With DFT (r2SCAN), we obtain for Na5Y4Si4O16F (space group I-4) an rms thermal displacement of Na atoms parallel to c at 298 K of 0.157 Å, an rms displacement of Na perpendicular to c at 298 K of 0.107 Å, an rms thermal displacement of Y atoms parallel to c at 298 K of 0.070 Å, an rms displacement of Y perpendicular to c at 298 K of 0.065 Å, an rms thermal displacement of Si atoms parallel to c at 298 K of 0.061 Å and an rms displacement of Si perpendicular to c at 298 K of 0.067 Å.
Calculations on YLiS₂ (space group R3̄m, No. 166) with DFT (r2SCAN) yield an rms thermal displacement of Li atoms parallel to c at 298 K of 0.170 Å, an rms displacement of Li perpendicular to c at 298 K of 0.208 Å, an rms thermal displacement of Y atoms parallel to c at 298 K of 0.104 Å, an rms displacement of Y perpendicular to c at 298 K of 0.079 Å, an rms thermal displacement of S atoms parallel to c at 298 K of 0.093 Å and an rms displacement of S perpendicular to c at 298 K of 0.090 Å.
With DFT (r2SCAN), we obtain for Gd7YO12 (space group I212121) a root-mean-square displacement of gadolinium atoms along a at 298 K of 0.065 Å, a Gd rms displacement from equilibrium along b, ⟨u_b²⟩^(1/2), at 298 K of 0.065 Å, an rms thermal displacement of Gd atoms parallel to c at 298 K of 0.065 Å, a root-mean-square displacement of yttrium atoms along a at 298 K of 0.063 Å, an Y rms displacement from equilibrium along b, ⟨u_b²⟩^(1/2), at 298 K of 0.064 Å and an rms thermal displacement of Y atoms parallel to c at 298 K of 0.064 Å.
Calculations on IrGaCaO₆ (space group P3̄1c, No. 163) with DFT (r2SCAN) yield an rms thermal displacement of Ca atoms parallel to c at 298 K of 0.080 Å, an rms displacement of Ca perpendicular to c at 298 K of 0.096 Å, an rms thermal displacement of Ga atoms parallel to c at 298 K of 0.110 Å, an rms displacement of Ga perpendicular to c at 298 K of 0.076 Å, an rms thermal displacement of Ir atoms parallel to c at 298 K of 0.082 Å and an rms displacement of Ir perpendicular to c at 298 K of 0.066 Å.
Calculations on Ca2Co3O8 (space group P-1) with r2SCAN+U yield a root-mean-square displacement of oxygen atoms along a at 298 K of 0.074 Å, an O rms displacement from equilibrium along b, ⟨u_b²⟩^(1/2), at 298 K of 0.076 Å and an rms thermal displacement of O atoms parallel to c at 298 K of 0.077 Å.
Calculations on SnNiF₆ (space group R3̄, No. 148) with r2SCAN+U yield an rms thermal displacement of Ni atoms parallel to c at 298 K of 0.081 Å, an rms displacement of Ni perpendicular to c at 298 K of 0.087 Å, an rms thermal displacement of Sn atoms parallel to c at 298 K of 0.076 Å, an rms displacement of Sn perpendicular to c at 298 K of 0.082 Å, an rms thermal displacement of F atoms parallel to c at 298 K of 0.116 Å and an rms displacement of F perpendicular to c at 298 K of 0.112 Å.
With DFT (r2SCAN), we obtain for olivine-type BeNa₂F₄ a root-mean-square displacement of sodium atoms along a at 298 K of 0.131 Å, a Na rms displacement from equilibrium along b, ⟨u_b²⟩^(1/2), at 298 K of 0.118 Å, an rms thermal displacement of Na atoms parallel to c at 298 K of 0.121 Å, a root-mean-square displacement of beryllium atoms along a at 298 K of 0.111 Å, a Be rms displacement from equilibrium along b, ⟨u_b²⟩^(1/2), at 298 K of 0.107 Å and an rms thermal displacement of Be atoms parallel to c at 298 K of 0.094 Å.
Calculations on MnK₃H₅ (space group I4/mcm, No. 140) with DFT (r2SCAN) yield an rms thermal displacement of K atoms parallel to c at 298 K of 0.162 Å, an rms displacement of K perpendicular to c at 298 K of 0.166 Å, an rms thermal displacement of Mn atoms parallel to c at 298 K of 0.122 Å, an rms displacement of Mn perpendicular to c at 298 K of 0.147 Å, an rms thermal displacement of H atoms parallel to c at 298 K of 0.245 Å and an rms displacement of H perpendicular to c at 298 K of 0.259 Å.
With DFT (r2SCAN), we obtain for TaGaMg₂N₄ (space group Pmn2₁, No. 31) a root-mean-square displacement of tantalum atoms along a at 298 K of 0.053 Å, a Ta rms displacement from equilibrium along b, ⟨u_b²⟩^(1/2), at 298 K of 0.054 Å, an rms thermal displacement of Ta atoms parallel to c at 298 K of 0.062 Å, a root-mean-square displacement of nitrogen atoms along a at 298 K of 0.069 Å, a N rms displacement from equilibrium along b, ⟨u_b²⟩^(1/2), at 298 K of 0.069 Å and an rms thermal displacement of N atoms parallel to c at 298 K of 0.075 Å.
Calculations on Al₂CaSi₂O₈ (space group P3̄c1, No. 165) with DFT (r2SCAN) yield an rms thermal displacement of Ca atoms parallel to c at 298 K of 0.082 Å, an rms displacement of Ca perpendicular to c at 298 K of 0.087 Å, an rms thermal displacement of Al atoms parallel to c at 298 K of 0.071 Å, an rms displacement of Al perpendicular to c at 298 K of 0.070 Å, an rms thermal displacement of Si atoms parallel to c at 298 K of 0.070 Å and an rms displacement of Si perpendicular to c at 298 K of 0.067 Å.
Calculations on MnCN₂ (space group R3̄m, No. 166) with DFT (r2SCAN) yield an rms thermal displacement of Mn atoms parallel to c at 298 K of 0.082 Å, an rms displacement of Mn perpendicular to c at 298 K of 0.090 Å, an rms thermal displacement of C atoms parallel to c at 298 K of 0.069 Å, an rms displacement of C perpendicular to c at 298 K of 0.090 Å, an rms thermal displacement of N atoms parallel to c at 298 K of 0.071 Å and an rms displacement of N perpendicular to c at 298 K of 0.106 Å.
Calculations on HfMnSe₄ (space group P2/m, No. 10) with r2SCAN+rVV10 yield a root-mean-square displacement of selenium atoms along a at 298 K of 0.096 Å, a Se rms displacement from equilibrium along b, ⟨u_b²⟩^(1/2), at 298 K of 0.092 Å and an rms thermal displacement of Se atoms parallel to c at 298 K of 0.104 Å.
Calculations on Sr₇H₁₂Cl₂ (space group P6̄, No. 174) with DFT (r2SCAN) yield an rms thermal displacement of Sr atoms parallel to c at 298 K of 0.093 Å, an rms displacement of Sr perpendicular to c at 298 K of 0.095 Å, an rms thermal displacement of H atoms parallel to c at 298 K of 0.162 Å, an rms displacement of H perpendicular to c at 298 K of 0.161 Å, an rms thermal displacement of Cl atoms parallel to c at 298 K of 0.106 Å and an rms displacement of Cl perpendicular to c at 298 K of 0.115 Å.
Calculations on Mn3Pt (space group P-4m2) with DFT (r2SCAN) yield an rms thermal displacement of Mn atoms parallel to c at 298 K of 0.074 Å, an rms displacement of Mn perpendicular to c at 298 K of 0.080 Å, an rms thermal displacement of Pt atoms parallel to c at 298 K of 0.070 Å and an rms displacement of Pt perpendicular to c at 298 K of 0.072 Å.
With DFT (r2SCAN), we obtain for Ni₅Mn₃ (space group Cmmm, No. 65) a root-mean-square displacement of manganese atoms along a at 298 K of 0.066 Å, a Mn rms displacement from equilibrium along b, ⟨u_b²⟩^(1/2), at 298 K of 0.065 Å, an rms thermal displacement of Mn atoms parallel to c at 298 K of 0.067 Å, a root-mean-square displacement of nickel atoms along a at 298 K of 0.066 Å, a Ni rms displacement from equilibrium along b, ⟨u_b²⟩^(1/2), at 298 K of 0.067 Å and an rms thermal displacement of Ni atoms parallel to c at 298 K of 0.067 Å.
Calculations on NbO₅As (space group P4/n, No. 85) with DFT (r2SCAN) yield an rms thermal displacement of Nb atoms parallel to c at 298 K of 0.064 Å, an rms displacement of Nb perpendicular to c at 298 K of 0.065 Å, an rms thermal displacement of As atoms parallel to c at 298 K of 0.079 Å, an rms displacement of As perpendicular to c at 298 K of 0.063 Å, an rms thermal displacement of O atoms parallel to c at 298 K of 0.096 Å and an rms displacement of O perpendicular to c at 298 K of 0.092 Å.